DFT results

| formula | symmetry | system | experiment | method | result |
|---|---|---|---|---|---|
| Nb2WSe2S4 | Cm | - | - | r²SCAN+D3(BJ) | enthalpy of formation -1.0 eV per atom |
| B1 gallium nitride | - | substitutional Ca on the Ga site, on 1 of 16 sublattice sites | undoped GaN (wurtzite, P63mc): band gap = 3.45 eV (298 K) | HSE06 | calculated largest gap near E_F 1.438 eV; calculated energy gap between occupied and unoccupied states 0.000 eV |
| MgPt2Si2 | C2/m | (010) surface, 10.3 Å film | - | r²SCAN+SOC | density of states N(E) averaged over approximately E_F ± 0.2 eV 0.382 states/eV per atom |
| WSnS4 | Cm | - | - | r²SCAN+rVV10 | density of states N(E) averaged over approximately E_F ± 0.4 eV 0.295 states/eV per atom |